BiSbO₄ in P1̄
functional: r2SCAN
mass density: 8.13 g/cm^3
signed distance to the hull of all other phases (positive above): 31 meV per atom
cohesive energy Ec: 4.15 eV atom⁻¹

Sc₂TeO₆ in P321
functional: r2SCAN
mass density: 4.88 g/cm^3
signed distance to the hull of all other phases (positive above): -77 meV per atom
cohesive energy Ec: 5.74 eV atom⁻¹

ordered Hf₀.₇₅Zr₀.₂₅C in Pm3̄m
functional: r2SCAN
mass density: 11.08 g/cm^3
signed distance to the hull of all other phases (positive above): 4 meV per atom
cohesive energy Ec: 7.97 eV atom⁻¹
density of states at the Fermi level: 0.12 per eV per atom

Ag₂BiCuSe₄ in I4̄
functional: r²SCAN+rVV10
mass density: 6.39 g/cm^3
signed distance to the hull of all other phases (positive above): 113 meV per atom
cohesive energy Ec: 3.09 eV atom⁻¹
density of states at the Fermi level: 0.49 per eV per atom

HgIn2S4 in Fd-3m
functional: r²SCAN+rVV10
mass density: 5.74 g/cm^3
signed distance to the hull of all other phases (positive above): -32 meV per atom
cohesive energy Ec: 3.27 eV atom⁻¹
experiment: density = 5.79 g/cm³ (spinel, directly measured density)

Zn₅O₂(AsO₄)₂ in P1̄
functional: r²SCAN+U
mass density: 5.25 g/cm^3
signed distance to the hull of all other phases (positive above): 38 meV per atom

In₂SnSe₄ in C2/m
functional: r²SCAN+rVV10
mass density: 5.85 g/cm^3
signed distance to the hull of all other phases (positive above): 38 meV per atom
cohesive energy Ec: 3.38 eV atom⁻¹

BaRu₂O₆ in P3̄1m
functional: r2SCAN
mass density: 5.38 g/cm^3
signed distance to the hull of all other phases (positive above): -34 meV per atom
cohesive energy Ec: 5.19 eV atom⁻¹

ordered In₀.₇₅Ga₀.₂₅P in I4̄2m
functional: r²SCAN+rVV10
mass density: 4.65 g/cm^3
signed distance to the hull of all other phases (positive above): 11 meV per atom
cohesive energy Ec: 3.53 eV atom⁻¹

Ni₆GeO₈ in Fm3̄m
functional: r²SCAN+U
mass density: 6.31 g/cm^3
signed distance to the hull of all other phases (positive above): 10 meV per atom

Nb₂AlC MAX phase in P6₃/mmc
functional: r2SCAN
mass density: 6.42 g/cm^3
signed distance to the hull of all other phases (positive above): 2 meV per atom
cohesive energy Ec: 6.60 eV atom⁻¹
density of states at the Fermi level: 0.39 per eV per atom
experiment: density = 6.34 g/cm³ (polycrystal)

SiSe₂ in P2₁/c
functional: r²SCAN+D4
mass density: 3.75 g/cm^3
signed distance to the hull of all other phases (positive above): -508 meV per atom
experiment: SiSe2 (phase not stated): density = 3.665 g/cm³

Ba₄Te₂I₃ in P3̄m1
functional: vdW-DF-cx
mass density: 4.95 g/cm^3
signed distance to the hull of all other phases (positive above): 50 meV per atom
density of states at the Fermi level: 0.21 per eV per atom

LaInO₃ in P6₃cm
functional: r2SCAN
mass density: 6.39 g/cm^3
signed distance to the hull of all other phases (positive above): 25 meV per atom
cohesive energy Ec: 5.74 eV atom⁻¹

ThRu₂P₂ in Pnma
functional: r2SCAN
mass density: 10.03 g/cm^3
signed distance to the hull of all other phases (positive above): -32 meV per atom
cohesive energy Ec: 6.20 eV atom⁻¹

CaCr(PO₄)₂ in C2/m
functional: r²SCAN+U
mass density: 3.34 g/cm^3
signed distance to the hull of all other phases (positive above): 13 meV per atom

Ca₃Ga₃Al in Imm2
functional: r2SCAN
mass density: 3.43 g/cm^3
signed distance to the hull of all other phases (positive above): 26 meV per atom
cohesive energy Ec: 3.12 eV atom⁻¹
density of states at the Fermi level: 0.44 per eV per atom

GdAgBi₂ in P4/nmm
functional: r²SCAN+rVV10
mass density: 10.80 g/cm^3
signed distance to the hull of all other phases (positive above): 8 meV per atom
cohesive energy Ec: 3.67 eV atom⁻¹
density of states at the Fermi level: 0.30 per eV per atom

Rh₅Cu in P3̄m1
functional: vdW-DF-cx
mass density: 12.01 g/cm^3
signed distance to the hull of all other phases (positive above): 26 meV per atom
density of states at the Fermi level: 1.18 per eV per atom

NiGe₂ in Cmce
functional: r2SCAN
mass density: 7.62 g/cm^3
signed distance to the hull of all other phases (positive above): 89 meV per atom
cohesive energy Ec: 4.22 eV atom⁻¹
density of states at the Fermi level: 0.37 per eV per atom

Co₁₉Si₈B₄ in C2
functional: r2SCAN
mass density: 7.51 g/cm^3
signed distance to the hull of all other phases (positive above): -7 meV per atom
cohesive energy Ec: 5.23 eV atom⁻¹
density of states at the Fermi level: 0.29 per eV per atom

ordered CuInTe₁.₅S₀.₅ in C2
functional: r²SCAN+rVV10
mass density: 5.86 g/cm^3
signed distance to the hull of all other phases (positive above): 20 meV per atom
cohesive energy Ec: 3.41 eV atom⁻¹

calcite-type InBO₃
functional: r2SCAN
mass density: 5.50 g/cm^3
signed distance to the hull of all other phases (positive above): -90 meV per atom
cohesive energy Ec: 5.71 eV atom⁻¹

Hf₂CSe in P6₃/mmc
functional: r²SCAN+rVV10
mass density: 11.84 g/cm^3
signed distance to the hull of all other phases (positive above): -99 meV per atom
cohesive energy Ec: 7.29 eV atom⁻¹
density of states at the Fermi level: 0.14 per eV per atom

Ba₂TiOF₆ in Cc
functional: r2SCAN
mass density: 4.89 g/cm^3
signed distance to the hull of all other phases (positive above): 7 meV per atom
cohesive energy Ec: 5.67 eV atom⁻¹

NbW₃Mo₂ in Imma
functional: r2SCAN
mass density: 14.37 g/cm^3
signed distance to the hull of all other phases (positive above): 9 meV per atom
cohesive energy Ec: 7.00 eV atom⁻¹
density of states at the Fermi level: 0.40 per eV per atom

AuGe₄ in Ccce
functional: r2SCAN
mass density: 8.51 g/cm^3
signed distance to the hull of all other phases (positive above): 279 meV per atom
cohesive energy Ec: 3.51 eV atom⁻¹
density of states at the Fermi level: 0.39 per eV per atom

Pd₄Cu₃ in C2/m
functional: r2SCAN
mass density: 10.59 g/cm^3
signed distance to the hull of all other phases (positive above): 90 meV per atom
cohesive energy Ec: 4.03 eV atom⁻¹
density of states at the Fermi level: 0.67 per eV per atom

Na₂ZrTeO₆ in P2₁/c
functional: r2SCAN
mass density: 5.06 g/cm^3
signed distance to the hull of all other phases (positive above): -36 meV per atom
cohesive energy Ec: 4.96 eV atom⁻¹

Cs₂Se₅ in P2₁2₁2₁
functional: r²SCAN+rVV10
mass density: 4.52 g/cm^3
signed distance to the hull of all other phases (positive above): -9 meV per atom
cohesive energy Ec: 2.90 eV atom⁻¹

Sc₂MgTi₄Ir₅ in Immm, spin-unpolarized
functional: r2SCAN
mass density: 11.06 g/cm^3
cohesive energy Ec: 6.14 eV atom⁻¹
density of states at the Fermi level: 0.618 per eV per atom

spinel CdIn₂S₄
functional: r2SCAN
mass density: 4.81 g/cm^3
signed distance to the hull of all other phases (positive above): -36 meV per atom
cohesive energy Ec: 3.33 eV atom⁻¹
experiment: density = 4.93 g/cm³ (spinel)